Simulation summary

GAM run on intermetallic WRh2Co, thin film exposing the (100) face, approximately 8 Å in thickness, {0001}-oriented with respect to the parent hexagonal axes finished: density of states within about 0.2 eV of the Fermi level = 0.838 states/eV per atom, spin polarisation near the Fermi level = -45.27 %, largest spin moment on one atom = 1.447 μB
r2SCAN run on BiSSc4Te2 (Pmmm) finished: density = 5.849 g/cm³, mean distance to the nearest neighbour = 2.797 Å, lattice constant a = 4.033 Å, lattice constant b = 5.786 Å, lattice constant c = 8.225 Å, mean distance from S to its 6 nearest neighbours = 2.737 Å
r2SCAN run on intermetallic MnFe3 (P63/mmc), Ru incorporated on the Fe sublattice, 1 in every 18 substituted finished: net spin moment of the cell = 72.13 μB, largest spin moment on one atom = 3.780 μB
LDA run on yttrium sulfide Y5S6 (C2/m), (010)-oriented surface, 17.3 Å thick film finished: work function = 3.25 eV
r2SCAN+SOC run on intermetallic Ru5Pt (11-20) (P-6m2), 8.1 Å thick film finished: density of states within about 0.2 eV of the Fermi level = 1.321 states/eV per atom
HSE06 run on yttrium gold silicide YAuSi (P-6m2), (11-20)-oriented surface, 10.7 Å thick film (remark: doubtful: it includes the strain energy of another functional's geometry) finished: surface energy = 1.50 J/m2
WC run on rubidium aluminum selenide RbAlSe2 (C2/c) finished: median energy of the optical transitions = 6.141 eV
PBEsol run on intermetallic PdCu2Sn2 (11-20) (P-6m2), 4.4 Å thick film finished: surface energy = 0.79 J/m2